When CHfSbZr (P63mc, #186) is calculated with HISS+SOC, the density of states within about 0.2 eV of the Fermi level is 0.379 states/eV per atom.
When MnFeB2 (manganese iron boride) (Amm2, #38) (+1.5% biaxial strain in the (001) plane) is calculated with hybrid DFT (HSE06), the density of states within about 0.2 eV of the Fermi level is 0.220 states/eV per atom, the spin polarisation near the Fermi level is -12.46 %, the largest spin moment on one atom is 3.133 μB, the energy relative to the unstrained cell is 5.477 meV/atom and the mean in-plane stress, positive in tension is 6.668 GPa.
When Hf2Cr3Mn (R-3m) (+3.6% uniaxial strain along [11-20]) is calculated with r²SCAN+rVV10, the density of states within about 0.2 eV of the Fermi level is 0.591 states/eV per atom, the energy relative to the unstrained cell is 12.05 meV/atom and the uniaxial stress, positive in tension is 7.512 GPa.
We ran hybrid DFT (HSE06) on RhPdZnGe (rhodium palladium zinc germanide) (P4mm, #99) and found that its density of states within about 0.2 eV of the Fermi level is 0.374 states/eV per atom and its mean Fermi velocity is 4.821 10⁵ m/s.